Computed values

- cubic scandia (space group Ia-3), diffusion of interstitial Zn, bixbyite, charge state 0: HSE06 migration barrier (in all three dimensions) 0.82 eV
- titania, diffusion of interstitial Al, anatase, charge state +3: RPA+ on HSE06's orbitals (remark: this method missed its lab check) migration barrier (in all three dimensions) 1.10 eV
- aluminum oxide, diffusion of interstitial Au, θ-phase, charge state +1: HSE06 (remark: this method missed its lab check) migration barrier (along [0 1 0]) 0.35 eV
- GaN (space group P63mc), Cl migration by the interstitial mechanism, wurtzite, charge +1: HSE06 migration barrier (in all three dimensions) 1.16 eV